Calculated properties

r2SCAN meta-GGA predicts that TlAg2AuS2 in C2/c has a mean Tl-site bond distance (CN = 18) of 3.790 Å.